First-principles data

β′-Mg<sub>9</sub>Si<sub>5</sub>
functional: PET-OMat-S (machine-learned potential)
E<sub>form</sub>: -0.10 eV/atom